isolated neutral H–Kr atom pair, lowest electronic state found, relative to the separated-atom limit | scalar-relativistic Hartree-Fock (remark: not checked against measurements) | interatomic potential at 0.05 Å 6967.7 eV | interatomic potential at 0.07 Å 4367.5 eV | interatomic potential at 0.1 Å 2565.7 eV | interatomic potential at 0.125 Å 1790.9 eV | interatomic potential at 0.15 Å 1304.3 eV | interatomic potential at 0.2 Å 749.8 eV